Simulation summary

r2SCAN run on InGaZnO4 (R3m) with Ce on 11.1% of the In sites (1.4×10²¹ cm⁻³), crystal with Ga and Zn in separate layers, periodic array of neutral dopants, at the undoped r2SCAN lattice, no spin-orbit coupling (remark: not checked against measurements; dopant states pin the Fermi level, so the carrier count is an estimate) finished: band velocity relative to the undoped band's (corrected for the array's band folding, conduction band, at the level that 0.5 electrons per dopant would reach) = 0.97, spectral weight kept by the unfolded band (conduction band, at the level that 0.5 electrons per dopant would reach) = 88 %, share of the band on Ce (conduction band, at the level that 0.5 electrons per dopant would reach) = 4.8 %, share of the band on the replaced atom before doping (conduction band, at the level that 0.5 electrons per dopant would reach) = 3.0 %
HSE06 on r2SCAN geometries run on amorphous GaZnO_x (Ga/Zn = 1/2), Ga atom (bonded to 4 O; 3.98 Å from the defect) at an O vacancy with one H 2.1 Å away (charge +1; as H on metal; the missing O was bonded to 3 Ga; the metals nearest to the vacant site are Ga at 1.9 Å, Ga at 2.2 Å, Ga at 2.4 Å, Zn at 2.6 Å and Zn at 2.7 Å) (remark: such values missed their lab check; a learned potential made the glass) finished: ⁷¹Ga quadrupolar coupling constant C_Q = 23.9 MHz